First-principles data

| Formula | Space group | Functional | Remark | Result |
|---|---|---|---|---|
| In₇NAs₆ | R3 | AK13 | doubtful: the gap is so narrow that the bands may be inverted | hole mass (harmonic mean over directions) 0.071 m_e |
| Al6P5As | C222 | PBEsol | - | hole mass (harmonic mean over directions) 0.324 m_e; shear modulus (Hill average) 44.64 GPa; Young's modulus (Hill average) 113.8 GPa; Poisson's ratio (Hill average) 0.275; Vickers hardness (empirical estimate) 6.741 GPa |
| Pb2SnZnTe4 | Pm | MS2 | - | hole mass (harmonic mean over directions) 0.365 m_e |
| ordered Cs₁.₅K₀.₅PtH₂ | P4̄m2 | WC | doubtful | hole mass (harmonic mean over directions) 3.784 m_e |